r2SCAN gives Ge at the Σ5 (210)[001] symmetric tilt grain boundary in fcc Cu (substituting on the most compressed Cu site, one solute atom per 0.86 nm²) (remark: this method missed its lab check) a dopant or impurity segregation energy, bulk Cu substitutional site as zero (negative if trapped) of 0.02 eV.